- orthorhombic Cu2GeS2Te (#44), phosphorus incorporated on the sulfur sublattice (P_S), 1-in-10 replacement: r2SCAN meta-GGA substitution energy 1.02 eV
- Ag2SnSSe2 (Cm), Hg substituting for Ag, 1 in 12: r2SCAN meta-GGA (remark: doubtful) substitution energy 0.50 eV